Computed values

crystal & space group & method & remark & result \\
\hline
InAl3N3Sb & P3m1 & rVV10 & without LO-TO splitting & highest Γ-point phonon frequency 719 cm-1 \\
Nb₇Au intermetallic & P4/mmm, tetragonal & MACE-MPA-0 (machine-learned potential) & - & lowest optical-branch frequency at the BZ center (negative for an imaginary mode) 91.88 cm-1 \\
sodium rhodium telluride NaRhTe₂ & R3̄m, rhombohedral & r2SCAN+D3(BJ)-ATM & doubtful & average high-frequency dielectric constant 15.51; directionally averaged long-wavelength refractive index 3.938 \\
F₄H₂K₂MgZn & I4/mmm, tetragonal & PET-MAD-S 1.6 (machine-learned potential) & - & Hill shear modulus 32.09 GPa; modulus of elasticity (Hill average) 78.74 GPa; frequency of the highest optical mode at Γ in the computed cell 1737 cm-1; VRH Poisson's ratio 0.227; longitudinal wave speed cL in a polycrystal 5.383 km/s; transverse acoustic velocity vT in polycrystalline form 3.200 km/s \\